First-principles data

crystal  case  method  remark  NQCC C_Q for ¹⁷O [MHz]
melt-quenched amorphous InGaZnO4 (quench rate 3 K/ps)  O atom (bonded to 1 In, 1 Ga and 1 Zn; 3.23 Å from the defect) at interstitial H (charge -1; as H on metal; nearest metals Ga at 1.7 Å, Zn at 1.9 Å, Ga at 2.4 Å, Ga at 2.6 Å and Ga at 3.2 Å)  HSE06 on r2SCAN geometries  such values missed their lab check; a learned potential made the glass; usually not the lowest form at this charge  5.83